DFT results

Formula, Space group, System, Method, Remark, Computed E_gap [eV]
MnPdPt4, C2/m, -, BLYP, not the ground state, 0.00
MgCdSSe, Cm, -, vdW-DF3-opt1, -, 1.36
Ti2NbZn3, P4/mmm, "(110) surface, 7.9 Å film", PBEsol+DMFT, -, 0.00
MgAgF4 (001) surface, P2_1/c, 5.4 Å thick film, HSE12, -, 0.00